According to r2SCAN, Fe<sub>2</sub>Ir<sub>2</sub>Rh<sub>2</sub>Pt<sub>3</sub> (Cm) (remark: not the ground state; doubtful: it includes the strain energy of another functional's geometry) has an energy of mixing ΔE<sub>mix</sub> (reference states: Fe<sub>2</sub>Ir<sub>4</sub>Pt<sub>3</sub> and Fe<sub>2</sub>Rh<sub>4</sub>Pt<sub>3</sub>, both in space group C2/m) of 0.021 meV per atom.